Computed values

Within ωB97X-D3(BJ), the protolysis reaction SnCl4(g) + (CH3)2NNH2(g) → Sn(CH3N(CH3)NH)Cl3(g) + HCl(g) is found to have an interatomic distance R(Sn-N) of the newly created bond in the first product of 1.98 Å, a first-product Mayer bond order for the newly created Sn–N bond of 1.04, a Hirshfeld charge q(Sn) in the first product of 0.59 e, a length of the newly formed H–Cl bond in the second product of 1.28 Å and a H–Cl Mayer bond order in the second product (new bond) of 0.99. gaseous Sn(hmds)(OH)⁺ (doublet, cation of: (bis(trimethylsilyl)amido)(hydroxo)tin) was studied in ωB97X-D3(BJ), where its Sn–N interatomic distance equals 2.195 Å, its Sn–O interatomic distance equals 1.959 Å and its nitrogen–tin–oxygen angle equals 84 deg. Sn(N(CH3)2)4 + SiH4 → Sn(N(CH3)2)3(SiH3) + HN(CH3)2 (silylation, gas phase) was studied in ωB97X-D3(BJ), where its d(Sn-N) for the reacting bond of reactant 1 equals 2.01 Å, its first-reactant Mayer bond order for the Sn–N bond that undergoes reaction equals 0.87, its atomic charge of Sn in the first reactant from Hirshfeld population analysis equals 0.66 e, its length of the hydrogen–silicon bond that reacts in the second reactant equals 1.48 Å and its Mayer bond order of the reacting H-Si bond in the second reactant equals 0.96. the third transition state in the aqueous cleavage of the Sn-N bond of SnF3-NHSn(OH)3 (a cluster model of the oxidised surface of a nitride of Sn) by HF2⁻ (3 further explicit waters, etchant at 1 mol/L, a path on which the metal first binds the new group; at this point: Sn-O forms, Sn-N breaks and H transfer) was studied in B3LYP-D4/C-PCM, where its interatomic distance r(Sn-N) for the bond to the departing group equals 2.950 Å, its abs(ν_imag) equals 83 cm^-1, its d(Sn–O) of the forming bond equals 2.170 Å and its entering group–reaction centre–leaving group angle equals 64 deg.